According to transition-state theory on rev-vdW-DF2//r2SCAN+rVV10, the reaction [C4H12NSi]* + Ru(tmm)(CO)3 → [C4H12NSi]Ru(tmm)(CO)2* + CO (Ru(tmm)(CO)3 = tricarbonyl(trimethylenemethane)ruthenium) at a full inhibitor layer of bis(dimethylamino)dimethylsilane (bound by SiMe2(NMe2)2 + H* → SiC4H12N* + C2H7N; 1.8 per nm²), less one molecule per cell, on amorphous Al₂O₃ with 7.2×10¹⁴ OH/cm² (lateral cell area 1.11 nm², under 10 Pa of gas) (remark: not checked against measurements; an unconfirmed saddle; one patch of a glass that a learned potential made; the slab has a lower form; with estimated vibrations) has a lg(k/s⁻¹) for the reaction starting from the adsorbed state, 250 °C of -6.2.
According to HISS, V_O defect in amorphous In-Ga-Zn oxide, In/Ga/Zn = 1/2/1 (site-averaged value) (remark: a learned potential made the glass; not checked against measurements; in r2SCAN it would probably ionise first at most sites; a larger cell would probably lower r2SCAN's barrier at some sites) has a minimum single-hop barrier for vacancy migration, q = 0 of 2.10 eV.
According to RPBE, TaN (P-6m2) (WC-type structure, in shear on (0001) along [2-1-10], other stresses relaxed) (remark: past the first instability in r2SCAN) has a shear stress (true) at 17.5% applied shear strain of 31.1 GPa, a shear stress (true) at 21% applied shear strain of 33.7 GPa, a shear stress (true) at 24.5% applied shear strain of 34.7 GPa, a shear stress (true) at 26.2% applied shear strain of 34.2 GPa and a shear stress (true) at 28% applied shear strain of 33.0 GPa.
At the B3LYP-D4/C-PCM level, the fourth transition state in the aqueous cleavage of the Si-N bond of Si(NH2)2F-N(SiH3)2 (a cluster model of silicon nitride) by water (3 further explicit waters, in pure water, associative path; at this point: Si-O forms and H transfer) shows a r(Si–N_leaving) of 1.748 Å, an imaginary-mode frequency νi (magnitude) of 59 cm^-1, a forming Si–O bond distance of 2.839 Å and a bond angle between the attacking and departing groups of 173 degrees.
According to r2SCAN ΔSCF on r2SCAN+rVV10 geometries, a Cl atom (in Cl3H2HfO3Ti; bonded to Ti; accepting an H bond from O; one of 3 alike) of the adsorbed product of the step Hf-O-H* + TiCl4 → Hf-O-TiCl3* + HCl (earlier: HfCl4 binds at O-H and loses Cl as HCl, then H2O replaces the grafted group's Cl with OH, releasing HCl (three times)) on SiO₂(101) (α-cristobalite, single SiOH: 4.9 nm⁻²) (surface concentration Γ = 0.61 nm⁻²) (remark: not checked against measurements; the product may have lower forms) has a Cl 2p3/2 BE shift (reference: Cl attached to Ti in TiCl₄ vapor) of -1.55 eV, an initial-state component of the Cl 2p3/2 binding energy shift with respect to Cl bound to Ti in gaseous TiCl₄ of -0.90 eV and an electronic relaxation part of the chlorine 2p3/2 XPS shift, referenced to Cl attached to Ti in TiCl₄ vapour of -0.65 eV.
According to DFT-HSE06, antisite N on the Ga sublattice (NGa) in GaN (charge +1, spin 1/2, about C3v symmetry, nucleus: N with 3 N at 1.45 Å, part of the defect and with the most spin) has a smallest-magnitude principal value of the ¹⁴N hyperfine tensor of 80.6 MHz, a ¹⁴N HFC principal value Aii (second largest in magnitude) of 80.6 MHz, a largest-magnitude principal value of the ¹⁴N hyperfine tensor of 170 MHz and a core polarisation term of the ¹⁴N isotropic HFCC of -29.4 MHz.
At the r2SCAN+rVV10 level, the reaction HfCp2Me2 → Hf(C5H5)2Me* + Me* (HfCp2Me2 = bis(cyclopentadienyl)dimethylhafnium) at a full inhibitor layer of bis(dimethylamino)dimethylsilane (bound by SiMe2(NMe2)2 → SiC4H12N* + C2H6N*; 1.3 per nm²) on bare W(110) (1.48 nm² cell) (remark: not checked against measurements; an unconfirmed saddle; the inhibitors move aside, over an unknown barrier) shows an ETS relative to the separated reactants of 1.51 eV, a transition-state energy relative to the adsorbed state of 2.26 eV and a shift of the transition-state energy by the inhibitor, inhibited less uninhibited surface, each at its best site of 3.91 eV.
At the DFT-r2SCAN level, hexagonal ZrB₂ (P6/mmm) (AlB₂ structure, sheared on the (0001) plane in the [21̄1̄0] direction, all other stresses zero) (remark: past the first instability in r2SCAN) shows an E_strain at shear strain γ = 24.5% of 405.6 meV/atom, an E_strain at shear strain γ = 28% of 500.6 meV/atom, an E_strain at shear strain γ = 31.5% of 594.9 meV/atom and an E_strain at shear strain γ = 35% of 686.1 meV/atom.